Computed values

cluster of 5 bismuth atoms on the molybdenum (110) surface with half a monolayer of oxygen ordered (2×1) in threefold hollow sites, lowest-energy 3D or upright configuration by r2SCAN+rVV10 → r_min(Bi-Bi) within the cluster 3.02 Å, shortest bond length to surface O 2.88 Å, total Bader charge of the cluster 0.40 e, cluster net spin magnetic moment from Hirshfeld analysis 0.0 Bohr magnetons, E_adh (vs. isolated cluster at its as-adsorbed geometry, positive if bound) 6.70 eV
GaF₃ in the amorphous phase, reaction Ga* + 3 F* + PMe3(g) → Ga vacancy + GaF3(PMe3)(g) at a top Ga atom (originally bonded to 5 F), surface unit cell of 1.39 nm² by HSE06-D3(BJ)//r2SCAN+rVV10 (remark: not checked against measurements; one site of one small amorphous model) → overall reaction energy, normalized per atom removed 0.99 eV
amorphous In-Zn oxide (In:Zn = 5:1), O atom (bonded to 3 In and 1 Zn; 3.00 Å from the defect) (the higher in coupling of 2 such) at an O vacancy (charge +2; the missing O was bonded to 1 In and 2 Zn; nearest metals In at 2.2 Å, Zn at 2.3 Å, Zn at 2.5 Å, In at 3.2 Å and In at 3.7 Å) by LAK on r2SCAN geometries (remark: such values missed their lab check; a learned potential made the glass) → ¹⁷O NMR quadrupolar coupling parameter C_Q 1.83 MHz
Ir(111), with a quarter layer of O in fcc hollows (2×2), recoil ejection of O from the surface, outermost surface O, 3-fold coordinated to Ir, kicked straight out along the normal, lateral cell area 1.02 nm², 0 K by DFT-r2SCAN (remark: this method missed its lab check on differences between elements' cohesive energies) → vertical dissociation energy for removing a neutral oxygen atom at fixed geometry 4.79 eV
gaseous InCl(OH), name: chloro(hydroxo)indium by binary-encounter-Bethe (BEB) theory on G0W0 levels//ωB97X-D3(BJ) (remark: not checked against measurements) → total electron impact ionisation cross-section at 10 eV 0.0893 Å², total electron impact ionisation cross-section at 12 eV 0.421 Å², total electron impact ionisation cross-section at 15 eV 1.77 Å², total electron impact ionisation cross-section at 20 eV 3.90 Å², total electron impact ionisation cross-section at 30 eV 6.67 Å², total electron impact ionisation cross-section at 50 eV 9.20 Å²
germanium dangling bond with three germanium neighbors after fluorine addition, close to the interface of GeO₂ with Ge(001), depth in Ge = 1.5 Å, relative to interface 2 by DFT-HSE06 (remark: one site in one model; shallow levels aren't counted; a lower structure may be missing) → thermodynamically stable charge state across the entire band gap of Ge 0.00 e
H2 adsorbed on Si-terminated Mo3Si(110) precovered with 14.8 O per nm², 1.35 nm² cell by optB88-vdW//rev-vdW-DF2 (remark: the same calculation in rev-vdW-DF2 missed its lab check on clean surfaces; the surface itself rearranges; the layer rearranges into a lower form than its reference) → adsorbate binding energy (negative = attractive) -0.09 eV
AlOF in the amorphous phase, ligand transfer F* + B(CH3)3 → CH3* + BF(CH3)2, which hands CH3 to a top Al atom (originally bonded to 4 F and 2 O), surface unit cell of 1.39 nm² by transition-state theory on HSE06-D3(BJ)//r2SCAN+rVV10 (remark: r2SCAN+rVV10 missed its lab check on barriers; one site of one small amorphous model; the starting site has a lower form) → common logarithm of the elementary-step rate constant in s⁻¹ at 150 °C, referenced to the adsorbed state -5.5, common logarithm of the elementary-step rate constant in s⁻¹ at 250 °C, referenced to the adsorbed state -2.2, common logarithm of the elementary-step rate constant in s⁻¹ at 350 °C, referenced to the adsorbed state 0.1
amorphous In-Ga-Zn oxide (In:Ga:Zn = 2:1:3), Ga atom (bonded to 4 O at 1.81 to 1.88 Å), defect-free, quenched sample 7 by LAK on r2SCAN geometries (remark: such values missed their lab check; a learned potential made the glass) → ⁷¹Ga quadrupolar coupling constant C_Q -15.5 MHz
α-gallium nitride, defect pair of Mn replacing Ga and S replacing N (Mn_Ga–S_N), charge 0, Cs symmetry, atom: the defect's S, with 3 Ga and 1 Mn as neighbours by DFT-r2SCAN → on-site force constant along the stiffest axis (all other atoms fixed) 17.4 eV/Å², second-largest eigenvalue of the single-atom Hessian (all other atoms frozen) 17.1 eV/Å², self-force constant along the softest principal axis with the rest of the lattice frozen 14.5 eV/Å²
individual P atom on the (10-10) surface of Ru by transition-state theory on r2SCAN+rVV10 with PBEsol's prefactor (remark: this method missed its lab check on barriers; the slab's magnetism may be an artefact) → k_hop per path along the easiest direction (T = 25 °C) 9.8 s⁻¹, k_hop per path along the easiest direction (T = 100 °C) 2200 s⁻¹, k_hop per path along the easiest direction (T = 250 °C) 1.1e+06 s⁻¹, k_hop per path along the easiest direction (T = 400 °C) 3.3e+07 s⁻¹
HfO₂:Al (Pca2₁, 12.5% cation-site substitution, 3.12% of O sites vacant for charge balance), in-plane cell vectors of the polar phase's (001) plane scaled by -2% biaxial strain, own orientation of lowest energy, one special quasi-random Hf₂₈Al₄O₆₂ cell by r2SCAN+rVV10 → Bader charge of Al (average) 2.59 e, Bader charge of Hf (average) 2.72 e, Bader charge of O (average) -1.40 e